r2SCAN meta-GGA run on amorphous In-Ga-Zn-O (In:Ga:Zn = 1:2:1), O atom (bonded to 3 Ga; 3.52 Å from the defect) at an O vacancy holding one H (charge +1; as H on metal; the missing O was bonded to 1 In, 2 Ga and 1 Zn; nearest metals Ga at 1.8 Å, Ga at 2.1 Å, In at 2.2 Å, Zn at 2.4 Å and Zn at 3.6 Å) (remark: not checked against measurements; a learned potential made the glass; without the cell's charged background, about 0.2 eV higher per unit of positive charge; with the core hole its sign may differ) finished: initial-state oxygen 1s core-electron binding energy minus its mean value in the film without defects = 0.23 eV, initial-state O 1s core-level binding energy shift relative to the same atom in the defect-free structure = 0.37 eV
transition-state theory on ωB97M-V//r2SCAN+rVV10 run on a-HfO2 (6.7 OH/nm²), reaction O-H* + Hf(NMe2)4 → O-Hf(NMe2)3* + HNMe2 (Hf(NMe2)4 = tetrakis(dimethylamido)hafnium) at a full inhibitor layer of trimethoxy(phenyl)silane (bound by SiPh(OMe)3 + H* → SiC8H11O2* + CH4O; 2.5 per nm²), 1.19 nm² surface unit cell, gas-phase pressure of 10 Pa (remark: not checked against measurements; from a constrained structure, not a true saddle; one patch of a glass that a learned potential made; the final products' energy is unknown; with estimated vibrations) finished: log10 of the net rate per site in s⁻¹ at 150 °C, ignoring competing reactions = -46.2, log10 of the net rate per site in s⁻¹ at 250 °C, ignoring competing reactions = -38.4, log10 of the net rate per site in s⁻¹ at 350 °C, ignoring competing reactions = -33.1
HSE06 hybrid DFT run on O interstitial in amorphous InGaZnO4, site forming a peroxide in charge state 0, one O bonded to Ga (1.94 Å) and In (2.21 Å), the other to In (2.10 Å) and Zn (2.17 Å) (remark: a learned potential made the glass; not checked against measurements, and a related check on crystals missed; a single hole may be bound too weakly; one site in one model) finished: effective Hubbard correlation energy U of the defect = -0.66 eV
HSE06 ΔSCF on r2SCAN+rVV10 geometries run on β-Si3N4(0001) (6.0 NH2/nm², 6.0 NH/nm²), N atom (in CH5AlN; bonded to 2 H and Al; accepting 3 H bonds from N) of the adsorbed product of the step N-AlMe2* + NH3 → N-AlMe(NH2)* + CH4 (earlier: AlMe3 monomer binds at N-H and loses Me as CH4), adsorption density 0.67 nm⁻² (remark: not checked against measurements; the product may have lower forms) finished: N 1s binding energy shift relative to N bonded to 3 H in gas-phase NH3 = -3.80 eV
r2SCAN meta-GGA run on diamond cubic silicon, substitutional I dopant, defect charge of +1 (remark: rough, as its electronic state depends on the k-points) finished: off-center displacement of I = 0.00 Å
rev-vdW-DF2//r2SCAN+rVV10 run on a-SiO2 (4.1 OH/nm²), reaction O-H* + Mo(cht)(CO)3 → O-Mo(CO)3(cht·H)* (Mo(cht)(CO)3 = tricarbonyl(cycloheptatriene)molybdenum) at a full inhibitor layer of (dimethylamino)trimethylsilane (bound by SiMe3(NMe2) + H* → SiC3H9* + C2H7N; 2.8 per nm²), less one molecule per cell,, 1.45 nm² periodic slab model (remark: not checked against measurements; from a constrained structure, not a true saddle; one patch of a glass that a learned potential made; the slab has a lower form) finished: energy of the transition state with respect to the separated reactants = 0.77 eV, activation barrier from the adsorbed state = 1.46 eV, ΔE_TS = E_TS(with inhibitor) − E_TS(without inhibitor), best site on each surface = 0.72 eV
DD-PBE0 run on molecule of O2 occupying an interstice in an amorphous oxide of Ga and Zn in the atomic ratio 2:1, cavity-adjacent site, triplet η¹-O2 on Zn when q = 0, r(Zn–O) = 2.44 Å, terminal O not metal-coordinated (remark: a learned potential made the glass; not checked against measurements, and a related check on crystals missed; one site in one model) finished: E_CBM - E(0/2-) = 1.37 eV, E_CBM - E(0/1-) = 1.45 eV, E_CBM - E(1-/2-) = 1.28 eV
RPBE//r2SCAN+rVV10 run on α-Al2O3 (0001), clean surface, ligand transfer O* + CCl4 → O-CCl3* + Cl*, which hands Cl to a top Al atom (originally bonded to 3 O), in-plane supercell area: 1.37 nm2 (remark: not checked against measurements; the saddle may be that of another motion; this method's largest rise lies between other states) finished: activation energy from the adsorbed state = 0.26 eV, E_TS − E_separated reactants = 0.37 eV, overall barrier (largest rise from any state to a later one) = 0.77 eV
PBEsol on r2SCAN geometries run on single interstitial K atom in a-Y2O3, in charge state +1, mean value across supercells (remark: not checked against measurements; a learned potential made the glass) finished: energy barrier to migrate 10 Å from the most stable site = 2.96 eV
RPBE + a wind-force scattering model run on Rh (Fm-3m), jump of one solute Cr atom into a neighboring Rh vacancy, 2.69 Å jump with fractional vector 0, 0.5, 0.5 (remark: the same calculation in r2SCAN missed its lab check; the calculated sign isn't robust; its sign is often wrong in transition metals) finished: electron-wind coefficient K = Z*_wind ρ for current along the jump (negative for a push along the electron flow) = 20 μΩ·cm
ωB97M-V//ωB97X-D3(BJ) run on dissociative electron capture by gaseous SiHFBr to give SiHF + Br⁻ (remark: not checked against measurements) finished: thermochemical reaction threshold ΔE(0 K) = -0.75 eV
PBEsol (partly with r2SCAN force constants) + T-matrix and Boltzmann transport run on zinc-blende gallium arsenide, K substitutional on Ga, charge state -2, off-center K, free-carrier scattering neglected, defect concentration 1×10²⁰ cm⁻³ (remark: the same calculation in r2SCAN missed its lab check on dopants that give free carriers; from a small supercell, whose images affect the defect strongly; rough, as an atom is too loosely held to be harmonic) finished: mean inverse phonon lifetime at 0.5 THz from the defect mass difference alone = 0.0026 ns⁻¹, mean inverse phonon lifetime at 1 THz from the defect mass difference alone = 0.050 ns⁻¹, mean inverse phonon lifetime at 1.5 THz from the defect mass difference alone = 0.41 ns⁻¹, mean inverse phonon lifetime at 2 THz from the defect mass difference alone = 2.9 ns⁻¹, mean inverse phonon lifetime at 3 THz from the defect mass difference alone = 14 ns⁻¹, mean inverse phonon lifetime at 4 THz from the defect mass difference alone = 1.9 ns⁻¹
r2SCAN+rVV10 on rescaled r2SCAN geometries run on Ru (P63/mmc), Br trapped at a vacancy, Br next to 12 Ru, including the vacancy's formation, Br taken from Br2 gas (remark: not checked against measurements) finished: solution energy E_sol excluding zero-point energy = 3.91 eV, zero-point-corrected dissolution energy (zero-point term from r²SCAN) = 3.92 eV
r2SCAN+rVV10 run on orthorhombic (Pca2_1) Hf0.5Zr0.5O2(001) ferroelectric capacitor with Zr-terminated ZrN(111) electrodes at zero bias, 8 cation planes thick, ordered alloy, rock-salt ZrN strained to fit the film, abrupt single-domain model, polarization counted from cubic fluorite, planes counted from the interface that the polarization points away from (remark: not checked against measurements; the electrode is strained by up to 6.7%) finished: DOS at the Fermi level in cation layer 7 = 0.13 per eV per cation, DOS at the Fermi level in cation layer 8 = 0.32 per eV per cation
r2SCAN+rVV10 on rescaled rev-vdW-DF2 geometries run on In_Cu defect 3.7 Å below the Cu(110) surface (remark: the same calculation in rev-vdW-DF2 missed its lab check on pure metals) finished: In-on-Cu defect formation energy E_f (chemical potentials: gas-phase InH3 − 3/2 H2 for In, elemental solid for Cu) = -1.68 eV
harmonic transition-state theory on r2SCAN+rVV10//rev-vdW-DF2 run on decomposition of chemisorbed or physisorbed CH2OH to surface-bound CHOH and H on Co/Si-terminated CoSi2(110) (remark: the same calculation in rev-vdW-DF2 missed its lab check on barriers) finished: log10(k_1/s⁻¹), forward step, T = 200 °C = 7.5, log10(k_1/s⁻¹), forward step, T = 300 °C = 8.5, log10(k_1/s⁻¹), forward step, T = 400 °C = 9.3, log10 of the reverse rate constant in s⁻¹ at 300 °C, per site at unit coverages = 9.0